First-principles data

Compound	Case	Functional	Remark	Quadrupole coupling C_Q of ²H [MHz]	Field-gradient asymmetry η
amorphous InGaZnO4 (cooled at 3 K/ps)	H atom (neighbours Ga at 1.52 Å (which has 3 O), Zn at 2.18 Å (4 O); nearest O at 2.04 and 2.60 Å) at an O vacancy holding one H (charge -1; as H on metal; the missing O was bonded to 1 In, 1 Ga and 2 Zn; nearest metals Ga at 1.2 Å, Ga at 1.7 Å, Ga at 2.8 Å, Zn at 3.0 Å and In at 3.3 Å)	HSE06 on r2SCAN geometries	such values missed their lab check, which had only other elements; a learned potential made the glass; it may ionize in a larger cell; metals trap two of the electrons, and in HSE06 such forms are almost never as stable as charge +1	0.078	0.13